DFT (r2SCAN) gives BaAgAl (P21/c) a Re εr at 633 nm wavelength of -3.9 and an optical dielectric constant (imaginary part, 633 nm) of 14. DFT (r2SCAN) gives YbCuSb (P63/mmc) a Re εr at 633 nm wavelength of 22 and an optical dielectric constant (imaginary part, 633 nm) of 19. r²SCAN+rVV10 gives Sr3Rh2Bi4 (C2/m) a Re εr at 633 nm wavelength of 1.0 and an optical dielectric constant (imaginary part, 633 nm) of 13. DFT (r2SCAN) predicts that ZrTi2Rh2In3 (Amm2) has a Re εr at 633 nm wavelength of -1.3 and an optical dielectric constant (imaginary part, 633 nm) of 22. DFT (r2SCAN) gives Mg3PdPt (Cmcm) a Re εr at 633 nm wavelength of -12 and an optical dielectric constant (imaginary part, 633 nm) of 9.5. DFT (r2SCAN) gives Nd2MgNi2 (P4/mbm) a Re εr at 633 nm wavelength of -5.6 and an optical dielectric constant (imaginary part, 633 nm) of 22. DFT (r2SCAN) predicts that Mo12NiSi3 (Pmmm) has a Re εr at 633 nm wavelength of 2.4 and an optical dielectric constant (imaginary part, 633 nm) of 36. DFT (r2SCAN) gives Fe2CoPdN (P4/mmm) a Re εr at 633 nm wavelength of 2.9 and an optical dielectric constant (imaginary part, 633 nm) of 17. DFT (r2SCAN) predicts that Ba2MgSn (Fm-3m) has a Re εr at 633 nm wavelength of 2.8 and an optical dielectric constant (imaginary part, 633 nm) of 23. DFT (r2SCAN) predicts that Mg2InGa2 (P4/mbm) has a Re εr at 633 nm wavelength of -31 and an optical dielectric constant (imaginary part, 633 nm) of 17. DFT (r2SCAN) gives NbRh3Sn2 (Imma) a Re εr at 633 nm wavelength of 6.5 and an optical dielectric constant (imaginary part, 633 nm) of 24. DFT (r2SCAN) gives Sr2PtZn7 (P-4m2) a Re εr at 633 nm wavelength of -15 and an optical dielectric constant (imaginary part, 633 nm) of 11.